| compound | system | functional | remark | result |
|---|---|---|---|---|
| MoO2F2 on the (110) surface of molybdenum precovered with 23.2 boron atoms per nm² | 1.12 nm² cell | optB88-vdW//rev-vdW-DF2 | the same calculation in rev-vdW-DF2 missed its lab check on clean surfaces; it may split as it lands; it binds differently on the clean surface | ΔE_ads relative to the clean surface (positive = weaker adsorption) 3.60 eV |
| polar orthorhombic (Pca21) Hf0.5Zr0.5O2 | (101) film at +1% biaxial strain, one quasi-random Hf16Zr16O64 cell, single domain, axis 1 the long one and 3 along the polarization as counted from fluorite | r²SCAN+rVV10 | not checked against measurements | effective d33 of a film clamped by its substrate, along the film normal -3.11 pm/V |